First-principles data

With MACE-MPA-0 (machine-learned potential), we obtain for NbTaC2 (R-3m) a V/N of 11 Å^3/atom.

With WC, we obtain for monoclinic HfO2 (P21/c) (at 9 GPa) (remark: doubtful) a hole conductivity effective mass (directional harmonic mean) of 1.415 m₀.

Calculations on ZnMgSe2 (R3m) with RPBE+U yield a hole conductivity effective mass (directional harmonic mean) of 0.383 m₀.

Calculations on GaScYN3 (Imm2) with PBEsol yield an electron effective mass of 0.34 m₀.